Calculated properties

With PBEsol, we obtain for Sb₂Ga₂N₃As in Cm, no. 8 (remark: doubtful: it includes the strain energy of another functional's geometry) a ΔHf of 0.12 eV/atom.

With AM05, we obtain for Al₂LuLaO₆ in I4̄2m, no. 121 a reciprocal of the direction-averaged inverse hole effective mass of 1.070 m_0.